Calculated properties

formula, space group, case, theory, maximum host-atom displacement [Å]
orthorhombic MoNbS2Se2, "Pmm2, orthorhombic", "O_{i}⁰, supercell of 24 atoms", r2SCAN+D3(BJ), 0.294